1. Ga2PSb (P3m1), (11-20) surface, 4.1 Å film: r2SCAN+rVV10 IP 5.60 eV
2. ScIn5N6 (P31m), point defect As_N (site 2 of 3), 1 in 18: DFT (r2SCAN) lattice parameter a 6.198 Å, unit cell dimension c 5.761 Å, doped-site bond distance d_avg, averaged over the 4 nearest neighbours 2.507 Å, volume change per atom 3.506 %
3. Zr2SiGeO8 (I-4m2): evGW0@r2SCAN calculated band-gap energy 7.29 eV
4. H6AsNO4 (I-42d), point defect Si_As, 1 in 4: DFT (PBEsol) total spin moment per cell 1 μB